[HSE06-D3//r2SCAN+rVV10] InMe3 adsorbed on GaN(10-10), with one F on each top Ga and one H on each top N, coverage 1.01 per nm², reacted: split into InC2H6F (with F from the surface, on F) and CH3 (on Ga), 1 In-C bond opened (remark: not checked against measurements; other products may be lower): reactive adsorption energy relative to the gas-phase molecule (negative = exothermic) = -1.86 eV
[HSE06-D3//r2SCAN+rVV10] F2 adsorbed on hydroxylated bixbyite In2O3(111), with 3.4 bridging OH per nm², coverage 0.56 per nm², reacted: split into 2 × F (on In), 1 F-F bond opened (remark: not checked against measurements; other products may be lower): reactive adsorption energy relative to the gas-phase molecule (negative = exothermic) = -3.57 eV
[HSE06-D3//r2SCAN+rVV10] SiMe3(OMe) adsorbed on bare monoclinic ZrO2(-111), coverage 0.75 per nm², reacted: split into SiC3H9 (on O) and CH3O (on Zr), 1 Si-O bond opened (remark: not checked against measurements; other products may be lower): reactive adsorption energy relative to the gas-phase molecule (negative = exothermic) = -2.37 eV